Calculated properties

formula; symmetry; theory; result
ScMg₄Ga₅; P4/mmm; r2SCAN; "wavelength of the dip in reflectivity 460 nm; reflectance at the dip 64 %"
ZnC2O4; P21/c; r2SCAN; "11 component of the elastic stiffness tensor in Voigt notation 287 GPa; 12 component of the elastic stiffness tensor in Voigt notation 35.5 GPa; 13 component of the elastic stiffness tensor in Voigt notation 51.9 GPa; 22 component of the elastic stiffness tensor in Voigt notation 46.1 GPa; 23 component of the elastic stiffness tensor in Voigt notation 28.0 GPa; 33 component of the elastic stiffness tensor in Voigt notation 67.2 GPa"
YZn₅Ga₂; Immm; r2SCAN; mean atomic volume 16.9 A^3/atom
RbBePO₄; Pna2₁; r2SCAN; "hole effective mass along [100] 2.1 m_e; m*h,b 4.2 m_e; mh* (∥ c) 22 m_e"
La₆SbO₁₂; R3̄; r2SCAN; "mean Bader atomic volume of lanthanum 18.8 Å³; mean Bader atomic volume of antimony 9.6 Å³; mean Bader atomic volume of oxygen 15.4 Å³"
NaTl2Rh3O8; R3m; r2SCAN; Fermi-level DOS including spin-orbit effects 0.06 per eV per atom
BaCa₂Zn₆; P6/mmm; r2SCAN; "mean Bader atomic volume of barium 26.7 Å³; mean Bader atomic volume of calcium 15.6 Å³; mean Bader atomic volume of zinc 26.1 Å³"
Sc₆GeTe₂Se₃; C2/m; r2SCAN; interband ε2 averaged over 800–2500 nm 16
K₂NaAg₃(CN)₆; P3̄1m; r2SCAN shifted to the HSE06 gap; "RI (long-wavelength limit) 1.71; high-frequency dielectric constant 2.93; 589 nm refractive index 1.76; birefringence Δn at long wavelengths 0.143; birefringence at 589 nm 0.124; Abbe coefficient 18"
RbCdAsF₆; P312; r2SCAN; CBM effective mass 4.40 m_e
CoNi₂IrAl₄; R3̄m; r2SCAN; net spin moment 0.25 Bohr magnetons per atom
Ni₆CuSn; P6̄m2; r2SCAN; "11 component of the elastic stiffness tensor in Voigt notation 279 GPa; 12 component of the elastic stiffness tensor in Voigt notation 156 GPa; 13 component of the elastic stiffness tensor in Voigt notation 120 GPa; 33 component of the elastic stiffness tensor in Voigt notation 333 GPa; 44 component of the elastic stiffness tensor in Voigt notation 61.3 GPa"
Sr₂MnPdO₆; R3̄m; r2SCAN+U; "Mn 3d orbital occupancy per atom 4.8; occupied Mn 3d band center relative to the valence band maximum -4.19 eV; Pd 4d orbital occupancy per atom 7.8; occupied Pd 4d band center relative to the valence band maximum -4.26 eV; O 2p orbital occupancy per atom 5.0; occupied O 2p band center relative to the valence band maximum -2.72 eV"
Y4Cu3Ag; Pmmm; r2SCAN; E_form -0.24 eV/atom
C₂H₆KN₄O₄P; Fdd2; r2SCAN+rVV10; "Vzz at the K nucleus -1.01 ×10²¹ V/m²; EFG asymmetry (K) 0.06; abs(CQ) for K 1.47 MHz; frequency of the uppermost K NQR line 0.737 MHz; Vzz at the C nucleus 2.87 ×10²¹ V/m²; EFG asymmetry (C) 0.26"
C₁₂H₁₀O₁₂Pb₃; C2/c; r2SCAN+rVV10; mean atomic volume 10.3 A^3/atom